{"compound": "RbHgAlF6", "space_group": "P312", "method": "r2SCAN+rVV10", "average volume per atom [Å³ per atom]": 17}
{"compound": "Ba3Sn2PbO9", "space_group": "P-3m1", "method": "HSE06", "formation enthalpy [eV/atom]": -2.1}
{"compound": "Cu2TeS", "space_group": "Cmc21", "system": "using the Ag2TeS cell parameters", "method": "HSE06", "remark": "doubtful: a control may not isolate what it is meant to, or may not be quite as described", "lowest optical-branch frequency at the BZ center (negative for an imaginary mode) [cm⁻¹]": -32.44}
{"compound": "VMnAl2", "space_group": "F-43m", "system": "[110] axis strained uniaxially by -1%", "method": "optB86b-vdW", "calculated E_g (direct) [eV]": 0.532}